With DFT-PBEsol, we obtain for Mg2Hg4Se5S (Cm) (remark: without LO-TO splitting) a maximum zone-center phonon frequency (no LO-TO splitting) of 336 cm⁻¹.

With DFT-HSE06, we obtain for AgCuSb (F-43m) (-1.5% biaxial strain parallel to (001)) (remark: without LO-TO splitting) a maximum zone-center phonon frequency (no LO-TO splitting) of 178 cm⁻¹.

With optB88-vdW, we obtain for SrAuGe3 (I4mm) (remark: without LO-TO splitting) a maximum zone-center phonon frequency (no LO-TO splitting) of 195 cm⁻¹.

With r2SCAN+rVV10, we obtain for PbAt2 (P63mc) (+1.2% uniaxial strain along [11-20]) (remark: without LO-TO splitting) a maximum zone-center phonon frequency (no LO-TO splitting) of 110 cm⁻¹.

With DFT-HSE06, we obtain for ordered CdS0.25Se0.75 (Pm) (+1.6% biaxial strain parallel to (001)) (remark: without LO-TO splitting) a maximum zone-center phonon frequency (no LO-TO splitting) of 254 cm⁻¹.

Calculations on ordered InI0.5Br0.5 (P-1) with PET-OMat-S+D3(BJ) (machine-learned potential) (remark: without LO-TO splitting) yield a maximum zone-center phonon frequency (no LO-TO splitting) of 198 cm⁻¹.

Calculations on In2N4ScY (P4/mmm) with PET-OMat-S (machine-learned potential) (remark: without LO-TO splitting) yield a maximum zone-center phonon frequency (no LO-TO splitting) of 480 cm⁻¹.

Calculations on RbCdIrBr4Cl2 (C2) with DFT-PBEsol (remark: without LO-TO splitting) yield a maximum zone-center phonon frequency (no LO-TO splitting) of 320 cm⁻¹.

With PET-MAD-S 1.6 (machine-learned potential), we obtain for ordered Ga0.6Al0.4As0.2Sb0.8 (R3m) (-2.4% [0001] uniaxial strain, lateral dimensions fixed) (remark: without LO-TO splitting) a maximum zone-center phonon frequency (no LO-TO splitting) of 339 cm⁻¹.

Calculations on InAl5P4As2 (P3m1) with DFT-PBEsol (remark: without LO-TO splitting) yield a maximum zone-center phonon frequency (no LO-TO splitting) of 457 cm⁻¹.

Calculations on NiSn (P63/mmc) (uniaxially strained by +0.75% along [0001]) with PET-MAD-S 1.6 (machine-learned potential) (remark: without LO-TO splitting) yield a maximum zone-center phonon frequency (no LO-TO splitting) of 252 cm⁻¹.

With PET-MAD-S 1.6 (machine-learned potential), we obtain for Hf2Si (I4/mcm) (uniaxially strained by -2% along [110]) (remark: without LO-TO splitting) a maximum zone-center phonon frequency (no LO-TO splitting) of 331 cm⁻¹.

With EAM (force field), we obtain for TaW3 (P4/mmm) (remark: without LO-TO splitting) a maximum zone-center phonon frequency (no LO-TO splitting) of 219 cm⁻¹.

Calculations on GeMgV (P4/nmm) (P = 4 GPa) with DFT-PBEsol (remark: without LO-TO splitting) yield a maximum zone-center phonon frequency (no LO-TO splitting) of 316 cm⁻¹.

With GFN1-xTB (tight binding), we obtain for GaPd7 (Fm-3m) (using the Pd7Sn cell parameters) (remark: without LO-TO splitting) a maximum zone-center phonon frequency (no LO-TO splitting) of 214 cm⁻¹.

With DFT-PBEsol, we obtain for Hf3InTi (Imm2) (uniaxially strained by +2% along [100]) (remark: without LO-TO splitting) a maximum zone-center phonon frequency (no LO-TO splitting) of 218 cm⁻¹.